DFT results

crystal; system; method; remark; ΔE_des [eV]
H-covered 3C-SiC(001)-2×1; reaction H* → H(g) (desorption of a radical) at a surface Si atom, cell cross-section 1.52 nm² parallel to the surface; r2SCAN+rVV10; not checked against measurements; 3.73